DFT results

According to DFT (PBEsol), Ir4HgTl3 [P4/mmm] (remark: doubtful) has an average DOS within approximately ±0.2 eV of the Fermi level of 0.499 states/eV per atom. At the HSE06+D3 level, CBrN [P4/nmm] (at 1.5 GPa) shows a volume change of -16.29 %. At the PET-MAD-S 1.6 (machine-learned potential) level, Ta3MoN2 [P3m1] shows a V/N of 13 Å^3/atom. According to PET-OMat-S (machine-learned potential), Sc3As2Se [P63/mmc] has a softest optical mode frequency at q = 0 (negative if unstable) of 56.96 cm^-1. According to DFT (PBEsol), ordered Ga0.5Al0.5N [P3m1] (P3m1 order with 12% unlike pairs) has an E_f of -1.1 eV per atom. According to r2SCAN meta-GGA, CsAs4N3O6 [P6/mmm] (+1.8% shear strain between [1-100] and [11-20]) (remark: doubtful) has a harmonic average of the effective mass of holes over crystal directions of 2.374 m0. At the DFT (PBEsol) level, monoclinic nickel tungstate (+2% biaxial strain in the (010) plane) shows a net spin moment of 0.3 μB/atom. At the r2SCAN meta-GGA level, Ga2AlBP3Sb [P3m1] (+0.75% biaxial strain in the (0001) plane) shows a length of lattice vector a of 3.836 Å, a unit-cell edge length c of 12.73 Å, a calculated density of 4.011 g/cm³, an average nearest-neighbor distance ⟨dNN⟩ of 2.324 Å, a shortest Sb nearest-neighbour distance of 2.300 Å and a largest Sb–ligand distance in the first coordination shell of 2.518 Å. At the HSE06 hybrid DFT level, PtTaNbTe6 [Cm] (+3% biaxial strain in the (001) plane) shows an average DOS within approximately ±0.2 eV of the Fermi level of 0.183 states/eV per atom. At the PET-OMat-S (machine-learned potential) level, SnGe12C3 [Pm] shows a softest optical mode frequency at q = 0 (negative if unstable) of 30.63 cm^-1. At the HSE12+SOC level, Ti2NiSi2 [P4/mbm] (on the lattice of Ti2IrSi2) shows an average DOS within approximately ±0.2 eV of the Fermi level of 0.296 states/eV per atom. According to HSE06 hybrid DFT, Mn3Co3Ni2 [Immm] (remark: doubtful: the cell isn't fully relaxed) has a net spin moment of 2.3 μB/atom. According to r²SCAN+D3(BJ), N2Se3O [Cc] has an average distance from the Se site to its first coordination shell of 1.748 Å. At the r²SCAN+SOC level, LuCu5 [F-43m] shows a V/N of 14 Å^3/atom. According to r2SCAN meta-GGA, Ti3VO8 [Immm] (+0.75% biaxial strain in the (100) plane) has a V/N of 10 Å^3/atom. According to r2SCAN meta-GGA, Cu2O [Pn-3m] (+2.25% shear strain between [110] and [001]) has a computed band gap Eg of 0.8 eV. As measured, unstrained Cu2O (Pn-3m) has a band gap of 2.17 eV.